Calculated properties

Calculations on the Sn<sub>2</sub>CuPtNa<sub>2</sub>(011) surface (space group P2<sub>1</sub>/c) with DFT-r2SCAN yield an adsorption energy of intact CO<sub>2</sub> (r²SCAN) of -0.96 eV.